Calculations on a sheet of SnSb2Te4 (+1% biaxial strain in its plane) with GGA-PBEsol yield an average nearest-neighbor distance ⟨dNN⟩ of 3.042 angstrom, an out-of-plane distance between the outermost atoms of 10.89 angstrom, a shortest Sb–neighbor distance in the first coordination shell of 2.984 angstrom and a distance from Sb to its farthest first-shell neighbor of 3.160 angstrom.

With GGA-PBE, we obtain for WVO4 (Cmmm) (+1% (010) biaxial strain, out-of-plane dimension fixed) an average nearest-neighbor distance ⟨dNN⟩ of 1.980 angstrom, a shortest O–neighbor distance in the first coordination shell of 1.955 angstrom and a distance from O to its farthest first-shell neighbor of 2.028 angstrom.

Calculations on NaZnP (P63mc) (at the lattice parameters of NaSnP) with GGA-PBEsol yield an average nearest-neighbor distance ⟨dNN⟩ of 2.498 angstrom and an average of the 3 shortest interatomic distances from the Zn site of 2.244 angstrom.

Calculations on SrZrO3 (Pm-3m) (at the lattice parameters of SrTiO3) with GGA-PBEsol yield an average nearest-neighbor distance ⟨dNN⟩ of 2.107 angstrom and an average of the 6 shortest interatomic distances from the Zr site of 1.946 angstrom.

With GGA-PBE, we obtain for MnFePd (Cm) (at the lattice parameters of MnFeNi) an average nearest-neighbor distance ⟨dNN⟩ of 2.376 angstrom and an average of the 12 shortest interatomic distances from the Pd site of 2.541 angstrom.

Calculations on W3MoSe8 (Pmm2) (+4.5% (010) biaxial strain, out-of-plane dimension fixed) with PBE+D3(BJ) yield an average nearest-neighbor distance ⟨dNN⟩ of 2.565 angstrom, a shortest Mo–neighbor distance in the first coordination shell of 2.564 angstrom and a distance from Mo to its farthest first-shell neighbor of 2.571 angstrom.

Calculations on Ca2RuSnO6 (P4/mmm) (at the lattice parameters of Pb2RuSnO6) with GGA-PBE yield an average nearest-neighbor distance ⟨dNN⟩ of 2.172 angstrom and an average of the 12 shortest interatomic distances from the Ca site of 2.871 angstrom.

With GGA-PBEsol, we obtain for InAl2N3 (Cc) (-2.25% (001) biaxial strain, out-of-plane dimension fixed) an average nearest-neighbor distance ⟨dNN⟩ of 1.898 angstrom, a shortest In–neighbor distance in the first coordination shell of 2.102 angstrom and a distance from In to its farthest first-shell neighbor of 2.130 angstrom.

With GGA-PBE, we obtain for Fe2Ni (P-3m1) (remark: doubtful) an average nearest-neighbor distance ⟨dNN⟩ of 2.521 angstrom.

Calculations on thenardite (Na2SO4) (+3% (001) biaxial strain, out-of-plane dimension fixed) with r²SCAN yield an average nearest-neighbor distance ⟨dNN⟩ of 1.725 angstrom, a shortest Na–neighbor distance in the first coordination shell of 2.327 angstrom and a distance from Na to its farthest first-shell neighbor of 2.535 angstrom.

Calculations on V6BiSb (P-6m2) (+3% (11-20) biaxial strain, out-of-plane dimension fixed) with GGA-PBE yield an average nearest-neighbor distance ⟨dNN⟩ of 2.542 angstrom, a shortest Sb–neighbor distance in the first coordination shell of 2.841 angstrom and a distance from Sb to its farthest first-shell neighbor of 3.037 angstrom.

With GGA-PBEsol, we obtain for NiNaF3 (Pm-3m) (on the lattice of NiHgF3) an average nearest-neighbor distance ⟨dNN⟩ of 2.166 angstrom and an average of the 12 shortest interatomic distances from the Na site of 2.829 angstrom.

With GGA-PBE, we obtain for a two-dimensional (2D) nanosheet of Pb2SSe an average nearest-neighbor distance ⟨dNN⟩ of 2.761 angstrom, an out-of-plane distance between the outermost atoms of 2.812 angstrom, a lattice parameter a of 4.328 angstrom, a lattice parameter b of 4.374 angstrom and an average of the 3 shortest interatomic distances from the Pb site of 2.904 angstrom.

With GGA-PBE, we obtain for InGa3O6 (R3) (+2.4% [0001] uniaxial strain, lateral dimensions fixed) an average nearest-neighbor distance ⟨dNN⟩ of 1.984 angstrom, a shortest In–neighbor distance in the first coordination shell of 2.126 angstrom and a distance from In to its farthest first-shell neighbor of 2.295 angstrom.

Calculations on In5Ga3Te8 (P3m1) (on the lattice of In5Ga3Se8) with r²SCAN+D3(BJ) yield an average nearest-neighbor distance ⟨dNN⟩ of 2.621 angstrom and an average of the 3 shortest interatomic distances from the Te site of 2.685 angstrom.

With GGA-PBE, we obtain for V4AlSe8 (F-43m) (on the lattice of V4AlS8) an average nearest-neighbor distance ⟨dNN⟩ of 2.356 angstrom and a mean first-shell distance at the Se site of 2.449 angstrom.

With GGA-PBE, we obtain for LaNbO4 (Cmmm) (at the lattice parameters of ErNbO4) an average nearest-neighbor distance ⟨dNN⟩ of 2.000 angstrom and an average of the 6 shortest interatomic distances from the La site of 2.291 angstrom.

Calculations on a two-dimensional (2D) nanosheet of Sb2Se3 with GGA-PBEsol yield an average nearest-neighbor distance ⟨dNN⟩ of 2.691 angstrom, an out-of-plane distance between the outermost atoms of 6.011 angstrom, a lattice parameter a of 3.972 angstrom, a lattice parameter b of 9.968 angstrom and a mean first-shell distance at the Se site of 2.739 angstrom.

Calculations on BaAl2HfO6 (R3) (at the lattice parameters of BaFe2HfO6) with GGA-PBE yield an average nearest-neighbor distance ⟨dNN⟩ of 1.970 angstrom and a mean first-shell distance at the Al site of 2.005 angstrom.

With r²SCAN, we obtain for Ga2NP (P3m1) (on the lattice of Al2NP) an average nearest-neighbor distance ⟨dNN⟩ of 2.043 angstrom and a mean first-shell distance at the Ga site of 2.036 angstrom.

With GGA-PBEsol, we obtain for SnZn3Hf4O12 (Im-3) (+2.4% [110] uniaxial strain, lateral dimensions fixed) an average nearest-neighbor distance ⟨dNN⟩ of 2.093 angstrom, a shortest O–neighbor distance in the first coordination shell of 2.020 angstrom and a distance from O to its farthest first-shell neighbor of 2.098 angstrom.

Calculations on LaSc2LuO6 (R32) (at the lattice parameters of LaSc2BiO6) with GGA-PBE yield an average nearest-neighbor distance ⟨dNN⟩ of 2.156 angstrom and an average of the 3 shortest interatomic distances from the Lu site of 2.166 angstrom.

With GGA-PBEsol, we obtain for GaAl2P2Sb (P3m1) (at the lattice parameters of GaAl2P2As) an average nearest-neighbor distance ⟨dNN⟩ of 2.343 angstrom and an average of the 4 shortest interatomic distances from the Sb site of 2.519 angstrom.

With r²SCAN+rVV10, we obtain for In2Sc4N3Sb3 (P3m1) (on the lattice of In2Al4N3Sb3) an average nearest-neighbor distance ⟨dNN⟩ of 2.295 angstrom and a mean first-shell distance at the Sc site of 2.615 angstrom.

With GGA-PBE, we obtain for NaLiVO2 (Cm) (+1.5% uniaxial strain along [010], other dimensions held) an average nearest-neighbor distance ⟨dNN⟩ of 2.079 angstrom, a shortest Li–neighbor distance in the first coordination shell of 1.978 angstrom and a distance from Li to its farthest first-shell neighbor of 1.994 angstrom.

With GGA-PBE, we obtain for a two-dimensional (2D) nanosheet of MoReS2Se2 (in-plane εxx = εyy = -1.6%) an average nearest-neighbor distance ⟨dNN⟩ of 2.434 angstrom, an out-of-plane distance between the outermost atoms of 3.525 angstrom, a shortest Mo–neighbor distance in the first coordination shell of 2.403 angstrom and a distance from Mo to its farthest first-shell neighbor of 2.589 angstrom.

With DFT-LDA, we obtain for a two-dimensional (2D) nanosheet of GeSnSe4 (in-plane εxx = εyy = +2.4%) an average nearest-neighbor distance ⟨dNN⟩ of 2.592 angstrom, an out-of-plane distance between the outermost atoms of 3.043 angstrom, a shortest Sn–neighbor distance in the first coordination shell of 2.688 angstrom and a distance from Sn to its farthest first-shell neighbor of 2.701 angstrom.

With PBE+D3(BJ), we obtain for HfSe2 (P63mc) (at the lattice parameters of HfS2) an average nearest-neighbor distance ⟨dNN⟩ of 2.627 angstrom and an average of the 3 shortest interatomic distances from the Se site of 2.629 angstrom.

With PBE+D3(BJ), we obtain for MgSn7O8 (I4mm) (+1.8% shear strain between [100] and [001]) an average nearest-neighbor distance ⟨dNN⟩ of 2.188 angstrom, a shortest Mg–neighbor distance in the first coordination shell of 1.984 angstrom and a distance from Mg to its farthest first-shell neighbor of 1.985 angstrom.

Calculations on HfZr3O8 (P-4m2) (+3% biaxial strain in the (001) plane, other dimensions held) with GGA-PBEsol yield an average nearest-neighbor distance ⟨dNN⟩ of 2.096 angstrom, a shortest O–neighbor distance in the first coordination shell of 2.089 angstrom and a distance from O to its farthest first-shell neighbor of 2.099 angstrom.

With GGA-PBEsol, we obtain for Sr2MnFeO6 (P4/mmm) ([110]–[001] shear strain: +1.5%) an average nearest-neighbor distance ⟨dNN⟩ of 2.049 angstrom, a shortest Mn–neighbor distance in the first coordination shell of 1.897 angstrom and a distance from Mn to its farthest first-shell neighbor of 1.906 angstrom.

With PBE+D3(BJ), we obtain for InGa3Se4 (P3m1) (+1.5% [11-20] uniaxial strain, lateral dimensions fixed) an average nearest-neighbor distance ⟨dNN⟩ of 2.520 angstrom, a shortest Se–neighbor distance in the first coordination shell of 2.500 angstrom and a distance from Se to its farthest first-shell neighbor of 2.623 angstrom.